Computed values

Task: estimate the r²SCAN with HSE06 band edges result for the point defect F_O in epsilon-silver vanadium oxide (site 4i at 0.18 0 0.02, in equilibrium with the phases into which the crystal would decompose) (remark: further charges may be stable).
Answer: midgap formation energy -0.43 eV